Simulation summary

MAX-phase Hf2SnN / MACE-MPA-0 (machine-learned potential) / bulk modulus: 155 GPa
Ag1 Ca1 Ir1 (Imma) / PET-OMAD-S (machine-learned potential) / bulk modulus: 119 GPa
Cu1 Ge1 Hf2 (P4/mmm) / HSEsol / bulk modulus: 139 GPa
Au1 Zn1 Zr2 (P4/mmm) / GGA-PBEsol / bulk modulus: 124 GPa
Pt1 S4 Sn1 (P-3m1) / PET-OMat-S+D3(BJ) (machine-learned potential) / bulk modulus: 45 GPa
Bi1 K1 S1 Se1 (Cm) / HSE (remark: doubtful: the cell is unstable against strain in DFT) / bulk modulus: 12 GPa
Ag1 Cu1 (Pmmn) / LDA / bulk modulus: 154 GPa
Ga6 Hf1 Ti1 (P4/mmm) / PET-OMat-S (machine-learned potential) / bulk modulus: 88 GPa
Dy2ScInO (P4/mmm) / SevenNet-l3i5 (machine-learned potential) / bulk modulus: 100 GPa
Co2 La1 Mn2 P4 Y1 (C222) / GGA-PBEsol / bulk modulus: 138 GPa
Ag2 O5 Se2 Sr3 Y2 (I4/mmm) / SevenNet-l3i5 (machine-learned potential) / bulk modulus: 72 GPa
Ba1 Ca1 Ir1 La2 (P4/mmm) / PET-OMAD-S (machine-learned potential) / bulk modulus: 36 GPa
Ga3 Ir1 La1 (I4mm) / MACE-MPA-0 (machine-learned potential) / bulk modulus: 75 GPa
Cs2MgIBr3 (Immm) / PET-OMAD-S (machine-learned potential) / bulk modulus: 16 GPa
HfSb2 (I4/mcm) / MACE-MPA-0 (machine-learned potential) / bulk modulus: 102 GPa
Cr1 In3 Ni2 O6 (C2/m) / GGA-PBEsol / bulk modulus: 149 GPa
In1 Pt2 Y2 (Immm) / PET-OMat-S (machine-learned potential) / bulk modulus: 102 GPa
BaPbMo2O6 (Fm-3m) / LDA / bulk modulus: 220 GPa
K2O (Pnma) / PET-MAD-S 1.6 (machine-learned potential) / bulk modulus: 28 GPa
I1 Li1 O6 Sr2 (R-3) / GGA-PBEsol / bulk modulus: 87 GPa
Ba1 Pb3 Se6 Sr2 (C2/m) / PET-MAD-S 1.6 (machine-learned potential) / bulk modulus: 45 GPa
Ca8 Ge1 P2 Sn1 (I4/mmm) / GGA-PBEsol / bulk modulus: 41 GPa
Mg1 O7 Zn6 (Imm2) / MACE-MPA-0 (machine-learned potential) / bulk modulus: 128 GPa
O1 Sb1 Y1 Zn1 (P4/nmm) / GGA-PBEsol / bulk modulus: 75 GPa